Simulation summary

Compound  Symmetry  Functional  RPA interlayer binding energy [meV/Å²]
H₂MgO₄Sn  C2/m, no. 12  the RPA on parting layers (on PBEsol's orbitals, with r²SCAN+rVV10's spacing and relaxation)  51.3
BN  Fmm2, no. 42  the RPA on parting layers (on PBEsol's orbitals, with r²SCAN+D4's spacing and relaxation)  15.8
H₃LiO₆Sn₂  Cm, no. 8  the RPA on parting layers (on PBEsol's orbitals, with r²SCAN+rVV10's spacing and relaxation)  60.3
GaITe  P3m1, no. 156  the RPA on parting layers (on PBEsol's orbitals, with r²SCAN+D4's spacing and relaxation)  13.4
NaPSn  P6₃mc, no. 186  the RPA on parting layers (on PBEsol's orbitals, with r²SCAN+rVV10's spacing and relaxation)  64.0
Mo2Re3O2N8H5  Cm  the RPA on parting layers (on PBEsol's orbitals, with r²SCAN+rVV10's spacing and relaxation)  52.0
CdF₂O₆S₂  P3̄, no. 147  the RPA on parting layers (on PBEsol's orbitals, with r²SCAN+D4's spacing and relaxation)  6.8
SiNCl  Pca21  the RPA on parting layers (on PBEsol's orbitals, with r²SCAN+rVV10's spacing and relaxation)  8.6
GeNa₄P₄Sn₃  R3m, no. 160  the RPA on parting layers (on PBEsol's orbitals, with r²SCAN+rVV10's spacing and relaxation)  69.2
BiCaClO₂  I4mm, no. 107  the RPA on parting layers (on PBEsol's orbitals, with r²SCAN+rVV10's spacing and relaxation)  42.2
Al₂CuHO₄  Pmn2₁, no. 31  the RPA on parting layers (on PBEsol's orbitals, with r²SCAN+D4's spacing and relaxation)  85.6
C₆FeN₆Sn₂  P3̄, no. 147  the RPA on parting layers (on PBEsol's orbitals, with r²SCAN+rVV10's spacing and relaxation)  21.3
BaF₄Sn  P4/nmm, no. 129  the RPA on parting layers (on PBEsol's orbitals, with r²SCAN+rVV10's spacing and relaxation)  11.0
W2Re3O2N8H5  Cm  the RPA on parting layers (on PBEsol's orbitals, with r²SCAN+rVV10's spacing and relaxation)  99.0
BiCu₂S₄Sb  Pmn2₁, no. 31  the RPA on parting layers (on PBEsol's orbitals, with r²SCAN+rVV10's spacing and relaxation)  57.6
H₄Na₂O₆Te  C2/m, no. 12  the RPA on parting layers (on PBEsol's orbitals, with r²SCAN+rVV10's spacing and relaxation)  37.6
CuH₄O₄Rb  C2/m, no. 12  the RPA on parting layers (on PBEsol's orbitals, with r²SCAN+rVV10's spacing and relaxation)  26.0
alpha-HNaO  Cmcm, no. 63  the RPA on parting layers (on PBEsol's orbitals, with r²SCAN+rVV10's spacing and relaxation)  6.6